Simulation summary

amorphous form of Ga2O3, O atom (neighbours Ga at 1.85 Å (which has 4 O), Ga at 1.94 Å (5 O), Ga at 2.05 Å (5 O); 2.5 Å from the defect) at an O vacancy (charge +2; the missing O was bonded to 3 Ga; nearest metals Ga at 2.2 Å, Ga at 2.5 Å, Ga at 2.5 Å, Ga at 3.0 Å and Ga at 3.6 Å) by r²SCAN (remark: such values missed their lab check; a learned potential made the glass) → ¹⁷O quadrupole coupling constant (C_Q) -5.54 MHz, ηQ 0.88